formula & space group & system & theory & remark & principal component of A(¹⁷O) with the smallest absolute value [MHz] & intermediate-magnitude principal value of the ¹⁷O hyperfine tensor [MHz] & ¹⁷O HFC principal value Aii (greatest in magnitude) [MHz] & core-polarization contribution to the ¹⁷O isotropic hyperfine coupling constant [MHz] \\
\hline
monoclinic HfO2 & P21/c & Pb on Hf's site, charge -1, spin 1/2, about C1 symmetry, nucleus: O with 2 Hf at 1.99 to 2.08 Å and 1 Pb at 2.18 Å, 2.18 Å from the atom with the most spin & HSE06 hybrid DFT & this charge is never the stable one & -49.5 & -49.7 & -95.9 & 12.2 \\
monoclinic zirconia & - & defect pair of an oxygen monovacancy and substitutional titanium on the zirconium site, charge 0, spin 1, on the O site with 3 Zr at a mean 2.09 Å, about C1 symmetry, nucleus: O with 3 Zr at 2.06 to 2.12 Å, 3.67 Å from the atom with the most spin & HSE06 hybrid DFT & - & -1.86 & -1.90 & -5.53 & 0.79 \\